We ran DFT-r2SCAN on Ti4AsN3 (P6_3/mmc, #194) and found that its D(EF) is 0.31 per eV per atom.
When Y2GeSi2 (Immm, #71) is calculated with DFT-r2SCAN, the D(EF) is 0.25 per eV per atom.
We ran DFT-r2SCAN on Y2TaPt9 (P4/mmm, #123) and found that its D(EF) is 0.30 per eV per atom.
We ran r2SCAN+rVV10 on Y4Te7 (P-42m, #111) and found that its D(EF) is 0.13 per eV per atom.